DFT results

compound	space group	case	functional	remark	work function [eV]
CrCo5	Cm	(010) surface, 4.9 Å film	DFT-PBEsol	-	4.57
MgTaRuIr	F-43m	(110) surface, 15.4 Å film	DFT (LDA)	-	4.37
WPt3	Pmmn	(100) surface, 9.1 Å film	optB86b-vdW	-	5.54
Pt4S3Se5	-	In substituting for Pt (site 3 of 4) in a sheet, 1 in 12	DFT (r2SCAN)	doubtful	5.83
trigonal Nb3CrAl2C2	P3m1	(11-20)-oriented surface, film thickness 6.1 Å	hybrid DFT (HSE06)	doubtful	3.63
YZnSn2	-	film, in (100) orientation,, about 9 Å thick, with indium in place of the outermost tin	DFT (r2SCAN)	-	4.11
La2Mn2CGe2	C2/m	(010) surface, 8.2 Å film	HISS	doubtful	3.62
rhombohedral Ta7Cr6	R-3m	(10-11)-oriented surface, film thickness 4.2 Å	DFT (r2SCAN)	-	3.89